DFT results

When InSe (phase not stated) is measured, the linear thermal expansion coefficient is 12.4 10⁻⁶/K (along c, 300 K). We ran r²SCAN+rVV10 on gamma-indium(II) selenide and found that its αV/3 at 100 K is 7.6 10⁻⁶/K, its αV/3 at 200 K is 9.6 10⁻⁶/K, its αV/3 at room temperature is 10.1 10⁻⁶/K, its αV/3 at 400 K is 10.3 10⁻⁶/K, its αV/3 at 500 K is 10.4 10⁻⁶/K and its αV/3 at 700 K is 10.4 10⁻⁶/K.